TiTaO4 in P2/m by r²SCAN+rVV10 (remark: the magnetic order is undecided) → total magnetic moment per atom 0.17 μB per atom